Crystal & Symmetry & Theory & Main EELS peak energy (TDDFT) [eV] \\
\hline
Be$_2$Si$_8$C$_9$ & No. 115 & time-dependent LDA & 22.4 \\
Al$_5$S$_8$H & No. 1 & time-dependent r²SCAN & 18.5 \\
OsRuRe$_8$ & No. 38 & time-dependent LDA & 28.9 \\
Ir$_8$NbLi & No. 8 & time-dependent r²SCAN & 30.5 \\
CsSiBS4 & I-4 & time-dependent r²SCAN & 20.6 \\
CrLa$_3$S$_6$ & No. 58 & time-dependent r²SCAN & 26.2 \\
Ru$_3$MoB$_4$ & No. 187 & time-dependent r²SCAN & 27.2 \\
Re$_3$MoB$_4$ & No. 156 & time-dependent r²SCAN & 27.0 \\